monoclinic hafnia [P21/c], Sr_{Hf} center, net spin 1 μB at charge +1 and 0 μB at charge 0, in a metastable form at charge 0
functional: HSE06
remark: such energies were too low in their lab check
vertical photoluminescence energy for electron capture at charge +1: 3.54 eV